Simulation summary

Crystal; System; Functional; Remark; Energy change on moving the solute from a substitutional site in bulk Cu to the most stable segregation site [eV]
Ta at the Σ7 (111) twist grain boundary in fcc Cu; one solute atom per 1.16 nm²; DFT (PBEsol); the same calculation in r2SCAN missed its lab check; -0.32